{"compound": "Ta_Ge-doped rutile-type GeO2 (P42/mnm) at 2.08% Ge-site occupancy (7.5×10^20 cm^-3)", "system": "periodic dopants in the neutral charge state, lattice vectors of the r2SCAN-relaxed undoped host, spin-orbit effects omitted", "method": "r²SCAN", "remark": "not checked against measurements; dopant states pin the Fermi level, so the carrier count is an estimate", "mean energy of the lowest minority-spin Ta d level in the conduction band (above the valence band edge) [eV]": 4.53, "bottom of the lowest minority-spin Ta d level in the conduction band (above the valence band edge) [eV]": 4.29, "top of the lowest minority-spin Ta d level in the conduction band (above the valence band edge) [eV]": 4.72, "filling of the lowest minority-spin Ta d level in the conduction band [%]": 0.0, "share on Ta of the lowest minority-spin Ta d level in the conduction band [%]": 53}
{"compound": "hexagonal La2O3", "space_group": "P-3m1", "system": "Zn on La's site, charge +1, spin 1, about Cs symmetry, nucleus: La with 7 O at 2.35 to 2.81 Å, 2.76 Å from the atom with the most spin, mean of 2 alike", "method": "DD-PBE0 on HSE06 geometries", "remark": "a lower, rearranged state exists; the isotropic part lacks core polarization", "isotropic ¹³⁹La hyperfine coupling a [MHz]": -6.99, "axial ¹³⁹La hyperfine coupling b (A∥ = a + 2b) [MHz]": -0.62}
{"compound": "charge-compensated Ba-doped tetragonal Hf0.5Zr0.5O2 (P42/nmc) with Ba on 3.12% of cation sites and vacancies on 1.56% of O sites", "system": "Zr16Hf15BaO63 SQS supercell, one configuration, matched to the polar phase's (001) plane at 0% biaxial strain, own lowest-energy orientation", "method": "r²SCAN+rVV10", "remark": "the tetragonal cell is distorted, and is tetragonal only on average", "mean in-plane stress (positive if tensile) [GPa]": 1.2}
{"compound": "wet-etch scission of the Si-O linkage of the low-k or silane-monolayer model cluster Si(C(CH3)3)(OH)2-OSiH3 by H3PO4", "system": "3 extra explicit H2O, [etchant] = 1 M, associative alternative to the lowest pathway found", "method": "ωB97M-V/C-PCM//B3LYP-D4", "remark": "this method missed its lab check", "Gibbs energy barrier at 25 °C (largest rise from the reactants or any minimum reached first) [kJ/mol]": 103.2}
{"compound": "Si(110) with a monolayer of F (one on each outermost Si atom)", "system": "etch step (*Si)(*SiF)SiF2 + F(g) → (*SiF)SiF3 + *Si• (F• breaking the Si-Si back bond; once the site has reacted with 1 F2), 1.25 nm² slab model", "method": "r²SCAN+rVV10", "remark": "not checked against measurements", "reaction energy (from the separated reactants to the product) [eV]": -4.21, "reaction energy (from the separated reactants to the product, at the best site found) [eV]": -4.67}
{"compound": "Al2O3(0001) (α phase, clean surface)", "system": "C atom (bonded to 3 H and C; one of 8 alike) of intact adsorbed Ti(OiPr)4, adsorbed at a surface density of 0.73 × 10¹⁴ per cm²", "method": "HSE06 ΔSCF on r²SCAN+rVV10 geometries", "remark": "not checked against measurements", "core-level C 1s binding-energy shift (relative to C bonded to 3 H and C in gaseous Ti(OiPr)4) [eV]": -0.21}
{"compound": "aqueous cleavage of the Ge-H bond of Ge(GeH3)3-H (a cluster model of germanium) by acid hydrolysis with H3O⁺", "system": "3 more waters included explicitly, 1 mol dm⁻³ etchant, proceeds directly with no adduct", "method": "B3LYP-D4/C-PCM", "remark": "this method missed its lab check; ωB97M-V's barriers for Ge and SiGe are far above those from measured etch rates", "Gibbs energy rise at 25 °C (between the two points that set ωB97M-V's barrier) [kJ/mol]": 140.4}
{"compound": "a-InZnO (In:Zn = 1:3)", "system": "O atom (neighbours Zn at 1.96 Å (which has 4 O), Zn at 2.01 Å (4 O), Zn at 2.03 Å (4 O), In at 2.14 Å (5 O)), pristine structure from quench run 7, 1 eV line broadening, absolute energy scale set by the measured peak of ZnO", "method": "r²SCAN with a full core hole", "remark": "such values missed their lab check; a learned potential made the glass", "onset of the O K-edge absorption (where the cross-section reaches 0.25 Mb) [eV]": 532.05, "centroid of the O K-edge absorption (over 528 to 548 eV) [eV]": 538.59, "peak energy of the O K-edge absorption (1st of 3 peaks) [eV]": 534.7, "peak energy of the O K-edge absorption (2nd of 3 peaks) [eV]": 536.8, "peak energy of the O K-edge absorption (3rd of 3 peaks) [eV]": 545.8}
{"compound": "amorphous InGaZnO4 (cooled at 3 K/ps)", "system": "O atom (neighbours Zn at 1.89 Å (which has 5 O), Zn at 1.94 Å (4 O), Zn at 1.99 Å (5 O), Zn at 2.10 Å (5 O)), defect-free, quenched sample 5, 1 eV broadening, energy scale calibrated to ZnO's measured peak", "method": "LAK with a full core hole on r²SCAN geometries", "remark": "not checked against measurements; a learned potential made the glass", "peak cross-section of the O K-edge absorption (1st of 2 peaks) [Mb]": 1.23, "peak cross-section of the O K-edge absorption (2nd of 2 peaks) [Mb]": 0.63}
{"compound": "OH⁻-mediated Ge–Si bond scission in the SiGe model cluster GeH2(SiH3)-SiH3 in water", "system": "6 more waters included explicitly, 1 mol dm⁻³ etchant, proceeds directly with no adduct", "method": "ωB97M-V/SMD//B3LYP-D4", "remark": "this method missed its lab check; no saddle was found, so a constrained structure stands in for it", "electronic energy of the first transition state relative to the separated reactants (Ge-O forms and Ge-Si breaks) [kJ/mol]": 66.4}
{"compound": "fluorine diffusion along the Σ5 (310)[001] symmetric tilt grain boundary in fcc iridium", "method": "GGA-PBEsol", "remark": "the same calculation in r2SCAN missed its lab check", "activation energy including any defect formation (along [001]) [eV]": 2.31, "activation energy including any defect formation (along [1-30]) [eV]": 1.39, "activation energy in the easiest direction minus the bulk's [eV]": -1.88, "activation energy in the easiest direction minus the bulk's, plus the segregation energy [eV]": -3.56}
{"compound": "Si_C substitutional defect near the nitrided SiO2/4H-SiC(11-20) interface", "system": "at a depth of 3.8 Å in the 4H-SiC from interface 2, site bound to 4 Si", "method": "r²SCAN", "remark": "one site in one model; one charge is only metastable; the same calculation in HSE06 missed its lab check", "transition level above valence band of 4H-SiC (+2/+1) [eV]": -0.35}